At the DFT (r2SCAN) level, diffusion of the interstitial C along the Σ3 (112)[1-10] symmetric tilt grain boundary in CsCl-type RuAl (remark: not checked against measurements) shows a segregation energy from the same defect in bulk RuAl (negative if bound) of -1.39 eV.